First-principles data

## a-Si:H with 10 at.% H (H12Si108 model), reaction Si-H + NH3 → Si-NH2 + H2 of one molecule with one Si-H bond, at one 1.5 Å bond picked as typical, with the attacked Si bonded to H at 1.50, Si at 2.35, Si at 2.36 and Si at 2.36 Å, and the leaving H to 1 Si, before the molecule comes
r2SCAN+rVV10 results
remark: a learned potential made the glass
QTAIM charge of the attacked Si center: 0.68 e
Bader charge of the leaving hydrogen: -0.63 e

## Hf2Si2O5N2 glass, reaction Si-N + H2 → Si-H + H-N of one molecule with one Si-N bond, at one 1.68 Å bond picked as typical, with the attacked Si bonded to 2 O and 2 N, and the leaving N to 2 Si and 1 Hf at angles of 126° and 134° to the bond, at the transition state
r2SCAN+rVV10 results
remark: a learned potential made the glass; the attacked bond doesn't fully break; a higher saddle may lie on the way
QTAIM charge of the attacked Si center: 3.14 e
Bader charge of the leaving nitrogen: -2.02 e
q_Bader(attacking H of the molecule): -0.59 e
QTAIM charge of the transferred H atom: 0.38 e

## Si-rich hydrogenated amorphous silicon nitride (a-SiN:H, 13 at.% H, Si52N56H16 supercell), reaction Si-Si + NH3 → Si-NH2 + H-Si of one molecule with one Si-Si bond, at one 2.43 Å bond picked for a low transition state, with the attacked Si bonded to 3 N and 1 Si, and the leaving Si to 1 H, 2 N and 1 Si at angles of 106°, 110° and 117° to the bond, in the product
r2SCAN+rVV10 results
remark: the glass is a bond-switching model; other bonds change too
QTAIM charge of the attacked Si center: 3.09 e
Bader charge of the leaving silicon: 2.94 e
q_Bader(N of the molecule): -1.70 e
QTAIM charge of the transferred H atom: -0.65 e